According to LDA, monoclinic CmS2 [P21/m] has a maximum local spin moment of 6.505 μB.

At the HISS level, C14H26NiO6 [P-1] shows a maximum local spin moment of 1.771 μB.

At the HSE06 level, tetragonal HoAs2O4I [P4/mmm] shows a maximum local spin moment of 3.928 μB.

According to PBEsol, tetragonal hafnium vanadium fluoride (HfVF6) [I4/mmm] has a maximum local spin moment of 2.609 μB.

According to HSE06, Sr3TiFe2O9 [P4/mmm] (-1.6% uniaxial strain along [110]) has a maximum local spin moment of 3.680 μB.

At the rMGGAC level, rhombohedral cesium rhenium fluoride (CsReF6) [R-3] shows a maximum local spin moment of 1.609 μB.

According to r2SCAN, orthorhombic MnGe2SeTe2 [Immm] (remark: not the ground state) has a maximum local spin moment of 4.402 μB.

At the r2SCAN level, cubic BaSrScFeO6 [F-43m] (fixed BaSrLaFeO6 cell) shows a maximum local spin moment of 2.732 μB.

According to PBEsol, orthorhombic lead vanadium sulfide (PbVS3) [Cmc21] (magnetic ordering: ferromagnetic) has a maximum local spin moment of 0.895 μB.

According to BEEF-vdW, rhombohedral yttrium cobalt chromium oxide (Y2CoCrO6) [R-3] has a maximum local spin moment of 2.646 μB.

According to HSE06, V3NiS6 [R-3] (remark: doubtful) has a maximum local spin moment of 1.730 μB.

According to BLYP, rhombohedral lanthanum chromium hydride (LaCrH6) [R-3m] (remark: doubtful: it relaxed to a cell whose proportions differ from the given one's by over 8%) has a maximum local spin moment of 2.738 μB.